First-principles data

compound; space group; case; functional; remark; result
a-InGaZnO₄ at a low density of 5.24 g/cm³; -; "In atom (bonded to 4 O; to 5 O without the defect; 3.16 Å from the defect) at an O vacancy (charge +2; the missing O was bonded to 3 In and 1 Zn; nearest metals In at 2.4 Å, In at 2.6 Å, Zn at 2.8 Å, In at 3.2 Å and Zn at 3.3 Å)"; HSE06 on r2SCAN geometries; "such values missed their lab check, which had only other elements; a learned potential made the glass; includes a lasting rearrangement of the glass"; quadrupole coupling C_Q of ¹¹⁵In 220 MHz
clean Mo(110) surface; -; "MoOCl4 adsorbed on a full inhibitor layer of acetylacetone (enol) (bound by Hacac → C5H7O2* + ½ H2; 3.3 per nm²), less one molecule per cell,, 1.54 nm² cell"; r2SCAN+rVV10; not checked against measurements; molecular adsorption energy (negative if bound) -4.38 eV
[Cd(H₂O)₇]²⁺ = [Cd(OH)(H₂O)₅]⁺ + H₂O + H⁺ (aqueous); -; -; DLPNO-CCSD(T)/CBS//B3LYP-D4 plus ωB97M-V/SMD solvation with no outer waters and a literature proton hydration energy; "the same calculation in ωB97M-V/SMD missed its lab check; the method's mean absolute error on like measurements is 4.4 log units"; pKa at 25 °C 8.3
solid Hf(C5Me5)(C6H13N2)(Me)2 (C6H13N2 has SMILES CCN=C(C)[N-]CC); -; molecular crystal, space group P212121, 4 formula units per primitive cell; PBE0-D4//rev-vdW-DF2; the same calculation in rev-vdW-DF2 missed its lab check on differences between like compounds; "static sublimation energy (no vibrations) 99.8 kJ/mol; sublimation enthalpy at 298 K (estimated as the static energy minus 2RT) 94.8 kJ/mol; D4 dispersion part of the static sublimation energy 110.0 kJ/mol"
gaseous CaMe; -; name: methylcalcium; ωB97M-V//ωB97X-D3(BJ); -; "Ca 4s share of the extra electron's orbital in the relaxed anion 77 %; C 2p share of the extra electron's orbital in the relaxed anion 6 %; share of the extra electron's orbital in the relaxed anion that lies outside the free atoms' occupied shells 14 %; root-mean-square radius of the extra electron's orbital in the relaxed anion 3.0 Å"
antipolar orthorhombic Pbca Hf₀.₅Zr₀.₅O₂ with a germanium cation fraction of 25%; -; stress-free, one quasi-random Hf12Zr12Ge8O64 cell; DFT (PBEsol); not checked against measurements; "shortest edge of the pseudocubic cell 4.974 Å; middle edge of the pseudocubic cell 5.049 Å; longest edge of the pseudocubic cell 5.176 Å"
aqueous conversion of [Ni(C7H5N2)(H2O)5]⁺ (octahedral, triplet, ligand bound by 1 ring N) to [Ni(C7H6N2)(OH)(H2O)4]⁺ (octahedral, triplet, ligand bound by 1 ring N, protonated at ring N); -; "balanced by liquid water; ligand, in any protonation state: benzimidazole"; ωB97M-V/SMD//B3LYP-D4 with 12 explicit outer waters and a learned potential's vibrations; "not checked against measurements; unsure by about 10 kJ/mol"; standard Gibbs energy change at 25 °C 1.0 kJ/mol
cubic cobalt disilicide (CoSi₂); Fm-3m; freestanding [110]-oriented nanowire, 1.32 nm in diameter,, 41 atoms per repeat, as Co14Si27; r2SCAN meta-GGA; "magnetic here, unlike the bulk, perhaps spuriously; functionals differ widely on its moments; its moments gain little, and may vanish with more k-points; another spin state competes"; "largest atomic magnetic moment 0.07 μB; lowest atomic magnetic moment (negative if opposed to the largest) -0.07 μB; net sum of the atomic magnetic moments (per 41-atom cell) 0.02 μB"
gas-phase EI fragmentation pathway SnCl₂(NH₂) + e⁻ → SnCl(NH₂) + Cl⁺ + 2e⁻; -; -; r2SCAN-D4//ωB97X-D3(BJ); not checked against measurements; thermochemical threshold energy at 0 K 15.16 eV
Ni(Me-amd)2 adsorbed on Ni/Si-terminated NiSi(111) precovered with 2.6 Si per nm²; -; 1.54 nm² cell, Me-amd: N,N'-dimethylacetamidinate; r2SCAN+rVV10//rev-vdW-DF2; "the same calculation in rev-vdW-DF2 missed its lab check on clean surfaces; the surface itself rearranges"; "adsorption energy (negative if bound) -3.94 eV; change in adsorption energy from the clean surface (positive if weaker) 1.39 eV"
polar ZrO₂ (Pca2_1, No. 29) with 12.5% Y occupancy of the cation positions, the dopants grouped on adjoining sites and 3.12% of the O positions left empty to compensate; -; stress-free, Zr28Y4O62 cell; r2SCAN+rVV10; the polar phase is strongly distorted; "lattice constant a 5.258 Å; lattice constant b 5.108 Å; lattice constant c 5.139 Å"
gaseous Fe(CO)2(NO)⁻; -; singlet, anion of: dicarbonyl(nitrosyl)iron; ωB97X-D3(BJ); a ground state's spin is unsure; "Hirshfeld charge on the Fe atom -0.03 e; Hirshfeld charge on each carbonyl ligand -0.28 e; Hirshfeld charge on the nitrosyl ligand -0.41 e"
the reaction Ti(NH2)I3* → Ti(NH)I3* + H* on N/Ti-terminated TiN(100); -; -; rev-vdW-DF2; this method missed its lab check; activation barrier from the adsorbed reactant 1.27 eV
Rh(C₂H₄)₂(acac)* → Rh(C₂H₄)₂* + acac* on Rh(211); -; acac: acetylacetonate; harmonic transition-state theory on RPBE//rev-vdW-DF2; -; "log10 of the forward rate constant in s⁻¹ (200 °C) 12.6; log10 of the forward rate constant in s⁻¹ (300 °C) 13.0; log10 of the forward rate constant in s⁻¹ (400 °C) 13.1; log10 of the reaction probability per collision from the gas (300 °C) -6.1"
gaseous Et2S2; -; name: diethyl disulfide; CCSD(T)//ωB97X-D3(BJ); "not checked against measurements; spin-contaminated"; anion vertical detachment energy 1.78 eV
[NiF(OH)(H₂O)₄] species in an aqueous medium; -; octahedral, triplet; ωB97M-V/SMD//B3LYP-D4 with no outer waters; -; "HOMO energy -9.322 eV; LUMO energy (may be a diffuse state) 0.605 eV; continuum solvation energy -181.0 kJ/mol; dipole moment 6.67 D"
solid Al(py)Cl3; -; molecular crystal, space group P21/c, 4 formula units per primitive cell, hypothetical packing copied from the Ga analogue; rev-vdW-DF2; -; "mean Al-Cl bond length 2.140 Å; mean Al-N bond length 1.941 Å; shortest intermolecular Cl-H contact 2.67 Å; shortest intermolecular Cl-N contact 3.36 Å; shortest intermolecular Cl-C contact 3.49 Å; shortest intermolecular Cl-Al contact 4.09 Å"
(001)-stacked superlattice of SrO and BaO, both in the sodium chloride structure; -; 3 and 1 cation planes in turn, stress-free, space group P4/mmm; DFT-LDA; not checked against measurements; calculated band gap 1.87 eV
Re/Re(0001), single adatom at an A-type step; -; -; DFT (PBEsol); -; energy at the step's foot relative to the terrace -1.215 eV
wurtzite GaN; P63mc; Co migration by the interstitial mechanism, path: the lowest for long-range travel within one plane, charge +2; DFT (PBEsol); not checked against measurements; "migration barrier 1.00 eV; migration volume (positive if pressure raises the barrier) 3.7 Å³"
cubic zinc telluride (ZnTe); F-43m; intrinsic stacking fault (ISF) on (111), under 2% tensile biaxial strain in the plane; HSE06 on r2SCAN geometries; not checked against measurements; fault energy 23.5 mJ/m²
ring fragment cyclo[CCHCHCHCHCH] bound to the Si-terminated (111) surface of C54-type TiSi₂; -; -; rev-vdW-DF2; this method missed its lab check; formation energy (against CH4(g) and H2(g)) 6.14 eV
m-hafnium(IV) oxide; -; tellurium at the oxygen position (Te(O)), charge 0, on the O site with 3 Hf at 2.04 to 2.14 Å; r2SCAN meta-GGA; such values missed their lab check; "initial-state O 1s binding-energy shift from the perfect crystal (one atom 2.7 Å from the defect's centre) -0.26 eV; initial-state O 1s binding-energy shift from the perfect crystal (one atom 2.8 Å from the defect's centre) -0.31 eV; initial-state O 1s binding-energy shift from the perfect crystal (one atom 2.9 Å from the defect's centre, the lower in value of 2 sorts there) -0.20 eV; initial-state O 1s binding-energy shift from the perfect crystal (mean over 2 atoms 2.9 Å from the defect's centre, the higher in value of 2 sorts there) -0.09 eV; initial-state O 1s binding-energy shift from the perfect crystal (one atom 3.0 Å from the defect's centre, the 3rd highest in value of 3 sorts there) -0.17 eV; initial-state O 1s binding-energy shift from the perfect crystal (one atom 3.0 Å from the defect's centre, the 2nd highest in value of 3 sorts there) -0.03 eV"
methylated amorphous SiO2 (a model of SiOCH), with 2.8 Si-CH3 and 1.4 OH per nm²; -; "reaction O-[C3H9Si]* + CoCp2 → O-Co(C5H5)* + [C3H9Si]C5H5 (CoCp2 = bis(cyclopentadienyl)cobalt) at a full inhibitor layer of (dimethylamino)trimethylsilane (bound by SiMe3(NMe2) + H* → SiC3H9* + C2H7N; 0.7 per nm²), 1.45 nm² cell"; HSE06-D3(BJ)//r2SCAN+rVV10; "not checked against measurements; one patch of a glass that a learned potential made; the slab may have a lower form"; reaction energy (from the separated reactants to the adsorbed products) 1.29 eV